According to r²SCAN-D4//ωB97X-D3(BJ), the gas-phase dissociative electron attachment e⁻ + OsMe4 → OsMe3 + CH3⁻ (remark: not checked against measurements) has a thermochemical threshold energy at 0 K of 3.02 eV.

At the B2GP-PLYP-D3(BJ)//ωB97X-D3(BJ) level, the gas-phase dissociative electron attachment e⁻ + AlH2(NiPr2) → AlH2⁻ + NiPr2 (remark: not checked against measurements) shows a thermochemical threshold energy at 0 K of 3.07 eV.

According to CCSD(T)//ωB97X-D3(BJ), electron ionization of gaseous Ir(CO)(PH₃) with neutral loss of Ir(CO) to leave PH₃⁺ and 2 free electrons (remark: not checked against measurements) has a thermochemical threshold energy at 0 K of 11.58 eV.

According to r²SCAN-D4//ωB97X-D3(BJ), dissociative ionization of gaseous SeO₂F₂ into SeO₂F + F⁺ + 2 e⁻ by electron impact (remark: not checked against measurements) has a thermochemical threshold energy at 0 K of 20.77 eV.

At the ωB97M-V//ωB97X-D3(BJ) level, the gas-phase dissociative ionization e⁻ + SiMe(CF3) → SiMe⁺ + CF3 + 2 e⁻ (remark: not checked against measurements) shows a thermochemical threshold energy at 0 K of 10.05 eV.

At the r²SCAN-D4//ωB97X-D3(BJ) level, the gas-phase dissociative electron attachment e⁻ + RhMe → Rh + CH3⁻ (remark: not checked against measurements; a ground state's spin is unsure; an atom's spin-orbit lowering may be too small) shows a thermochemical threshold energy at 0 K of 2.45 eV.

At the B2GP-PLYP-D3(BJ)//ωB97X-D3(BJ) level, the gas-phase ion-pair formation e⁻ + Zr(tBu)Cl3 → ZrCl3⁻ + tBu⁺ + e⁻ (remark: not checked against measurements; a ground state's spin is unsure; spin-contaminated) shows a thermochemical threshold energy at 0 K of 8.16 eV.

According to r²SCAN-D4//ωB97X-D3(BJ), the gas-phase DI channel e⁻ + CHFBrI → 2e⁻ + CHFI⁺ + Br has a thermochemical threshold energy at 0 K of 10.82 eV.

At the B2GP-PLYP-D3(BJ)//ωB97X-D3(BJ) level, the gas-phase ion-pair formation e⁻ + ScH(OMe)2 → ScH(OMe)⁺ + OCH3⁻ + e⁻ (remark: not checked against measurements) shows a thermochemical threshold energy at 0 K of 9.73 eV.

According to ωB97M-V//ωB97X-D3(BJ), the gas-phase dissociative electron attachment e⁻ + GeMe3(OtBu) → GeMe2(OtBu)⁻ + CH3 (remark: not checked against measurements) has a thermochemical threshold energy at 0 K of 1.78 eV.

According to CCSD(T)//ωB97X-D3(BJ), the gas-phase dissociative ionization e⁻ + B(vinyl)3 → B(vinyl)2⁺ + C2H3 + 2 e⁻ (remark: not checked against measurements) has a thermochemical threshold energy at 0 K of 10.94 eV.

At the PBE0-D3(BJ)//ωB97X-D3(BJ) level, the gas-phase dissociative ionization e⁻ + HfCpH → HfH + Cp⁺ + 2 e⁻ (remark: not checked against measurements; a ground state's spin is unsure; a structure keeps a stray imaginary mode) shows a thermochemical threshold energy at 0 K of 12.87 eV.